Computed values

r2SCAN predicts that Ca2RhPtGe4 in Amm2 has a states at Fermi level with spin-orbit coupling of 0.35 per eV per atom.
r2SCAN+rVV10 predicts that barium uranium cadmium arsenide (Ba2UCd2As4) in C2/m has a states at Fermi level with spin-orbit coupling of 0.24 per eV per atom.
r2SCAN gives Ta8Pt in I4/mmm a states at Fermi level with spin-orbit coupling of 0.68 per eV per atom and a cohesive energy with spin-orbit coupling of 7.47 eV/atom.
r2SCAN predicts that the Hf-In compound HfIn in P2/m has a states at Fermi level with spin-orbit coupling of 0.73 per eV per atom.
r2SCAN gives the Sm-Rh-Sn compound SmRh2Sn4 in Pnma a states at Fermi level with spin-orbit coupling of 0.28 per eV per atom.
r2SCAN predicts that the Mn-Ni-Ir-Al compound MnNiIrAl in F-43m has a states at Fermi level with spin-orbit coupling of 0.25 per eV per atom and a cohesive energy with spin-orbit coupling of 5.09 eV/atom.
r2SCAN gives Pd3AuAl2 in P21/m a states at Fermi level with spin-orbit coupling of 0.22 per eV per atom.
r2SCAN gives the Au-Zn-Sn compound Au2ZnSn in P21/m a states at Fermi level with spin-orbit coupling of 0.33 per eV per atom.
r2SCAN gives YScAu2Ge2 in P3m1 a states at Fermi level with spin-orbit coupling of 0.15 per eV per atom.
r2SCAN gives Zr2Pt2Zn in P4/mbm a states at Fermi level with spin-orbit coupling of 0.57 per eV per atom and a cohesive energy with spin-orbit coupling of 5.50 eV/atom.
r2SCAN gives the Sc-Hf-Au compound ScHfAu2 in P4/mmm a states at Fermi level with spin-orbit coupling of 0.86 per eV per atom.
r2SCAN predicts that thorium nickel silicide (ThNi2Si2) in I4/mmm has a states at Fermi level with spin-orbit coupling of 0.51 per eV per atom.